When aluminum oxide hydroxide (R3m) is calculated with a switching path (energies and Berry phases in r²SCAN+rVV10), the theoretical polarization switching field is 7.2 MV/cm.